The (100) surface of HfZrZn4 [Immm] (8.5 Å film) was studied in r²SCAN, where its work function equals 4.50 eV. Within HSE06, an O3-type NaTiS₂(112̄0) slab (13.9 Å film) is found to have a work function of 3.63 eV. a Sc₂InAlN₄(110) slab [No. 99] (11.1 Å film) was studied in HSE06, where its computed band gap equals 1.86 eV. Within SOGGA, Hf-site Zr (Zr_Hf) (4-fold site) in Hf₆PdAs₂ [No. 157] (1 in 18) is found to have a density of states within about 0.4 eV of the Fermi level of 0.607 states/eV per atom. Si-site Cu (Cu_Si) in hexagonal CrSi₂ (1 in 18) was studied in PBEsol (remark: doubtful: the moment doesn't fit the electron count, so bands are partly filled on this k-mesh), where its net spin moment of the cell equals 1.904 μB and its largest spin moment on one atom equals 0.304 μB. Within LDA, a sheet of CdPSe2S [C2/m] (1 layer) is found to have a mean electron mass of 0.20 m_e. Pt₄S₃Se₃Te₂ [No. 8] was studied in r2SCAN+SOC, where its density of states within about 0.4 eV of the Fermi level equals 0.297 states/eV per atom. Within SevenNet-l3i5 (machine-learned potential), Zr₄SiGeAs₂Te₄ [No. 121] (remark: doubtful: it includes the strain energy of another functional's geometry) is found to have an energy of formation of -0.85 eV/atom. Within r²SCAN, a Fe₂Pt₄Pd₃(100) slab [No. 12] (8.2 Å film) is found to have a density of states within about 0.2 eV of the Fermi level of 0.730 states/eV per atom, a spin polarisation near the Fermi level of -21.16 % and a largest spin moment on one atom of 3.516 μB. a CrMn₂Si(110) slab [No. 225] (3.9 Å film) was studied in PBEsol+DMFT, where its largest lasting moment of a d shell in the paramagnet equals 1.292 μB, its largest instantaneous moment of a d shell equals 2.374 μB and its mass enhancement of the quasiparticles equals 2.554. Within HSE06, Ti-site Zr (Zr_Ti) in CaTiSb₂ [No. 166] (1 in 7) is found to have a density of states within about 0.4 eV of the Fermi level of 0.248 states/eV per atom. an AgOF(010) slab [No. 12] (9.6 Å film) was studied in r2SCAN+D3(BJ), where its surface energy equals 0.28 J/m2. Nb₃W₆TaMo₂ [No. 71] was studied in PET-OMat-S (machine-learned potential), where its energy of formation equals -0.06 eV/atom. Within HSE06, ZrV₂Ga₄ [No. 139] (remark: doubtful: it includes the strain energy of another functional's geometry) is found to have an energy of formation of -0.49 eV/atom. Within SevenNet-l3i5 (machine-learned potential), Tl3Sb2AsTe6 [C2/m] is found to have an energy of formation of -0.21 eV/atom. Within PBEsol, a neutral Si-on-Nb antisite in NbWGeSi3 [P4mm] (24-atom cell, from the pure elements) is found to have a defect formation energy of 4.22 eV. A sheet of MoO2Cl2 [Cc] (1 layer) was studied in r2SCAN+rVV10, where its cleavage energy equals 0.18 J/m2. B-site C (C_B) in YNi₃AuB [No. 162] (1 in 6) was studied in PBEsol, where its density of states within about 0.4 eV of the Fermi level equals 0.461 states/eV per atom. Sc₂SbTe [No. 123] was studied in PET-OMAD-S (machine-learned potential), where its bulk modulus equals 70 GPa. Within r2SCAN+D3(BJ)-ATM, an Ag₂ClF₂(001) slab [No. 70] (9.5 Å film) is found to have a work function of 6.52 eV. a ZrTi₄(110) slab [No. 87] (13.9 Å film) was studied in MS-B86bl, where its density of states within about 0.2 eV of the Fermi level equals 1.446 states/eV per atom. Within PBEsol, the (100) surface of UOS [P4/nmm] (3.7 Å film) (remark: doubtful) is found to have a density of states within about 0.2 eV of the Fermi level of 1.852 states/eV per atom and a spin polarisation near the Fermi level of 100 %. LaY2Ga6 [R-3m] was studied in SevenNet-0 (machine-learned potential), where its volume equals 22.2 Å³/atom. InGa₄Bi [No. 216] was studied in N12 (remark: doubtful: it includes the strain energy of another functional's geometry), where its energy of formation equals -0.03 eV/atom.